DFT results

Q: What does r2SCAN give for a (100)-oriented surface of orthorhombic hafnium ruthenium tantalum oxide (HfRu2Ta3O12) (Cmm2)?
A: The surface energy σ is 1.1 J/m^2.